crystal; system; method; remark; result
gas-phase reaction TiF4(PMe3) → TiF4 + PMe3; -; ωB97M(2)//PBE0-D3(BJ); not checked against measurements; DH_298 (bond dissociation enthalpy) 62.2 kJ/mol
gas-phase reaction TiI(NMe2)3 → TiI(NMe2)2 + NMe2; -; PBE0-D3(BJ); not checked against measurements; "DH_298 (bond dissociation enthalpy) 319.6 kJ/mol; reaction entropy ΔS_r (298 K, 1 bar) 215 J/(mol K)"
gas-phase reaction TiCp(OMe)3 → Ti(OMe)3 + Cp; -; r2SCAN-D4//PBE0-D3(BJ); not checked against measurements; DH_298 (bond dissociation enthalpy) 305.4 kJ/mol
the gas-phase reaction BiCl2(SH) → BiCl2 + SH; -; ωB97M-V//PBE0-D3(BJ); not checked against measurements; "DH_298 (bond dissociation enthalpy) 220.5 kJ/mol; Gibbs energy change on reaction at 298 K and 1 bar 178 kJ/mol; Gibbs energy change on reaction at 500 K and 1 bar 148 kJ/mol; Gibbs energy change on reaction at 700 K and 1 bar 119 kJ/mol"
the gas-phase reaction InH3(C2H4) → InH3 + C2H4; -; CCSD(T)//PBE0-D3(BJ); -; DH_298 (bond dissociation enthalpy) 32.2 kJ/mol
the gas-phase reaction CrO2(OEt)2 → CrO2(OEt) + OEt; -; ωB97M-V//PBE0-D3(BJ); "not checked against measurements; unsure, as CCSD(T) disagrees"; "DH_298 (bond dissociation enthalpy) 270.7 kJ/mol; Gibbs energy change on reaction at 298 K and 1 bar 207 kJ/mol; Gibbs energy change on reaction at 500 K and 1 bar 163 kJ/mol; Gibbs energy change on reaction at 700 K and 1 bar 120 kJ/mol"
gas-phase reaction ZnClBr → ZnCl + Br; -; CCSD(T)//PBE0-D3(BJ); -; DH_298 (bond dissociation enthalpy) 383.5 kJ/mol
gas-phase reaction BMe2(NiPr2) → BMe2 + NiPr2; -; ωB97M-V//PBE0-D3(BJ); not checked against measurements; "DH_298 (bond dissociation enthalpy) 503.6 kJ/mol; Gibbs energy change on reaction at 298 K and 1 bar 439 kJ/mol; Gibbs energy change on reaction at 500 K and 1 bar 395 kJ/mol; Gibbs energy change on reaction at 700 K and 1 bar 352 kJ/mol"
gas-phase reaction AlF2Cl → AlFCl + F; -; r2SCAN-D4//PBE0-D3(BJ); not checked against measurements; DH_298 (bond dissociation enthalpy) 628.2 kJ/mol
gas-phase reaction GeH2Me2 → GeH2Me + Me; -; r2SCAN-D4//PBE0-D3(BJ); -; DH_298 (bond dissociation enthalpy) 305.8 kJ/mol
gas-phase reaction Zr(OMe)4(PMe3) → Zr(OMe)4 + PMe3; -; ωB97M(2)//PBE0-D3(BJ); not checked against measurements; DH_298 (bond dissociation enthalpy) 43.1 kJ/mol
gas-phase reaction Sr(acac)2 → Sr(acac) + acac; acac: acetylacetonato; ωB97M-V//PBE0-D3(BJ); not checked against measurements; "DH_298 (bond dissociation enthalpy) 495.0 kJ/mol; Gibbs energy change on reaction at 298 K and 1 bar 436 kJ/mol; Gibbs energy change on reaction at 500 K and 1 bar 392 kJ/mol; Gibbs energy change on reaction at 700 K and 1 bar 350 kJ/mol"
gas-phase reaction Ti(C5Me5)(OEt)3 → Ti(C5Me5)(OEt)2 + OEt; -; ωB97M(2)//PBE0-D3(BJ); not checked against measurements; DH_298 (bond dissociation enthalpy) 374.6 kJ/mol
gas-phase reaction AlMe2 → AlMe + Me; -; ωB97M(2)//PBE0-D3(BJ); not checked against measurements; DH_298 (bond dissociation enthalpy) 181.9 kJ/mol
gas-phase reaction Lu(OiPr)3 → Lu(OiPr)2 + OiPr; -; CCSD(T)//PBE0-D3(BJ); not checked against measurements; DH_298 (bond dissociation enthalpy) 455.4 kJ/mol
the gas-phase reaction Al(NMe2)2(OiPr) → Al(NMe2)(OiPr) + NMe2; -; ωB97M(2)//PBE0-D3(BJ); not checked against measurements; DH_298 (bond dissociation enthalpy) 383.0 kJ/mol